We ran PBEsol on a (100)-oriented surface of TiTaSi₂ [No. 71] (film thickness 7.1 Å) and found that its surface energy σ is 2.20 J/m².
When a neutral Zn monovacancy (V(Zn)) in ordered Mg₀.₅Zn₀.₅O [No. 166] (calculated in a cell of 28 atoms) is calculated with WC (remark: doubtful: the moment doesn't fit the electron count, so bands are partly filled on this k-mesh), the theoretical width of the largest electronic gap close to EF is 2.908 eV and the theoretical energy separation between the highest filled and lowest empty states is 0.000 eV. In the lab, Mg0.5Zn0.5O (alloy) shows a band gap of 4.5 eV (film).
We ran PBEsol on NiAl₃ [No. 187] and found that its lattice parameter a is 2.819 Å and its c lattice constant is 8.250 Å.
We ran PBEsol on a (010)-oriented surface of ordered Hf₀.₅Zr₀.₅H₂ [No. 12] (film thickness 3.5 Å) and found that its surface energy σ is 1.90 J/m².
When the (110) surface of BN [F-43m] (5.1 Å film) is calculated with PBE (remark: doubtful: it includes the strain energy of another functional's geometry), the surface energy σ is 2.71 J/m².
We ran PBEsol on neutral interstitial O (Oᵢ) in Al (calculated in a cell of 27 atoms) and found that its greatest distance moved by any host atom is 0.132 Å.
When a neutral Nb vacancy in NbGe3 [Pm-3n] (32-atom cell, Nb-rich) is calculated with PBE, the defect formation enthalpy ΔHf is 0.62 eV.
When a (112̄0)-oriented surface of ordered Sc₀.₅Ga₀.₅N [No. 156] (film thickness 8.4 Å) is calculated with HSE06, the theoretical band-gap energy is 2.91 eV.
When the (100) surface of PtNiAl2 [Pmn21] (4.1 Å film) is calculated with PBEsol, the mean density of states in a window of roughly ±0.2 eV centred on EF is 0.527 states/eV per atom.
We ran PBEsol on Mg6TeSeO12 [R-3] and found that its heat of formation is -2.09 eV atom⁻¹.
We ran PBE on a neutral Fe monovacancy (V(Fe)) in CoFe [No. 166] (calculated in a cell of 32 atoms) and found that its mean outward relaxation of the nearest neighbours around the defect is -0.054 Å and its greatest distance moved by any host atom is 0.065 Å.
We ran r2SCAN on Hf₈N₅ [No. 115] and found that its lattice parameter a is 4.485 Å and its c lattice constant is 9.138 Å.
When a neutral O monovacancy (V(O)) (site 3 of 3) in CrO₃ [No. 40] (supercell of 32 atoms, under oxygen-rich conditions) is calculated with rVV10, the defect formation enthalpy ΔHf is 2.82 eV.
We ran r2SCAN on substitutional Ir on the Pt site (Ir(Pt)) (12-fold site) in Pt₅HgP [No. 123] (1-in-20 replacement) and found that its lattice parameter a is 3.930 Å, its c lattice constant is 7.194 Å, its avg. dopant–NN distance (12 neighbors) is 2.869 Å and its lattice volume change on a per-atom basis is -0.245 %.
We ran PBEsol on substitutional Sb on the Si site (Sb(Si)) in PbSiGe₂ [No. 115] (1-in-8 replacement) and found that its mean density of states in a window of roughly ±0.4 eV centred on EF is 0.178 states/eV per atom.
When FeNiB2 [Pmn21] is calculated with PBE, the theoretical band-gap energy is 0.00 eV.